| compound | case | method | remark | shortest bond from adsorbate H to surface Ir [Å] | Cl-Si bond length within the adsorbate [Å] | longest Si-H bond length within the adsorbate [Å] |
|---|---|---|---|---|---|---|
| SiH2Cl2 adsorbed on Si-terminated IrSi(011) (axes b < a < c) precovered with 5.1 F per nm² | 1.57 nm² cell | rev-vdW-DF2 | it may split as it lands | 1.92 | 2.04 | 1.56 |